Calculated properties

According to r2SCAN, Zn/Si co-doped rocksalt Al0.67Sc0.33N with 4.17% Zn and 4.17% Si on the cation sites (0 GPa, Al28Sc16Si2Zn2N48 quasirandom supercell, single configuration) (remark: the same calculation in r2SCAN+rVV10 missed its lab check) has a relative energy (wurtzite phase = 0) of 187.4 meV per formula unit.